Calculated properties

Crystal & Symmetry & System & Theory & Remark & Highest-frequency Γ mode without LO–TO splitting [cm^-1] \\
\hline
HfTiRu2 & Fm-3m & +1.2% biaxial strain in the (001) plane & SevenNet-0 (machine-learned potential) & without LO-TO splitting & 172 \\